| Formula | Case | Theory | Mean bond length from Ce to F [Å] | Number of hydrogen bonds donated to the outer waters | Number of hydrogen bonds accepted from the outer waters |
|---|---|---|---|---|---|
| [CeF6]²⁻ anion in water | singlet octahedral complex | B3LYP-D4/C-PCM with 12 explicit outer waters | 2.186 | 0.00 | 7 |